We ran DD-PBE0 on a Fe-on-vanadium substitution in MgO3V (Cmcm) (1 in 8) and found that its calculated widest gap in the density of states around EF is 2.290 eV, its M_tot per cell is 11 μB and its largest on-site spin moment is 3.818 μB.

When S substituting for O (next to 3 Cd and 1 Zn) in Cd2ZnO3 (Imm2) (6.67% S) is calculated with r2SCANh (remark: doubtful: differences from other cells or methods may come from unequal k-meshes, smearings or other settings), the calculated widest gap in the density of states around EF is 1.052 eV and the calculated energy gap between occupied and unoccupied states is 1.052 eV.